{"compound": "Na₂Sr₂NI₃", "space_group": "#166", "method": "HSE06", "calculated band gap [eV]": 2.58}
{"compound": "Rb₂AgPtBr₆ (rubidium silver platinum bromide)", "space_group": "#2", "method": "HSEsol", "magnetic moment [μB/atom]": 0.00}